4H-SiC, Vac_Si-P_Si complex, 4H polytype, charge -2, spin 1/2, on the hexagonal site of Si and the quasi-cubic site of Si, about C1 symmetry, nucleus: Si with 4 C at 1.83 to 1.91 Å, 1.83 Å from the atom with the most spin, the higher in isotropic coupling's size of 2 such by DD-PBE0 on HSE06 geometries -> net spin within the atom's Voronoi cell 0.014 electrons